Within ωB97X-D3(BJ), gaseous Sb(NMe2)3⁻ (doublet, anion of: tris(dimethylamido)antimony) (remark: the ion is at best metastable) is found to have a shortest Sb-N distance (center to ligand) of 2.107 Å, a longest Sb-N distance (center to ligand) of 2.193 Å, a smallest N-Sb-N angle of 84 degrees and a largest N-Sb-N angle of 137 degrees.